Calculated properties

formula & case & method & remark & activation energy from the adsorbed reactant [eV] \\
\hline
reaction Ru(cymene)(chd)* → Ru(cymene)* + chd* on Ru(10-15) precovered with 5.9 NH per nm² & 1.69 nm² cell, chd: 1,3-cyclohexadiene, cymene: p-cymene & optB88-vdW//rev-vdW-DF2 & the same calculation in rev-vdW-DF2 missed its lab check on clean surfaces' barriers; the layer rearranges into a higher form than its reference, and a lower one may exist; an adsorbate's ring lies on the surface, and has nearly left its metal; an adsorbed state may be short-lived; the search may have missed a lower arrangement of the layer & 0.08 \\
loss of one H atom from adsorbed CHC(O)O to the Rh(100) surface, leaving CC(O)O* and H* & - & optB88-vdW//rev-vdW-DF2 & the same calculation in rev-vdW-DF2 missed its lab check & 0.84 \\